a-HfO₂ (6.7 OH/nm²), reaction O-H* + Mo(cht)(CO)3 → O-Mo(CO)3(cht·H)* (Mo(cht)(CO)3 = tricarbonyl(cycloheptatriene)molybdenum), cell footprint 1.19 nm² by ωB97M-V//r²SCAN+rVV10 (remark: not checked against measurements; one patch of a glass that a learned potential made) → reaction energy with the products still adsorbed and the surface annealed, referenced to the separated reactants -0.58 eV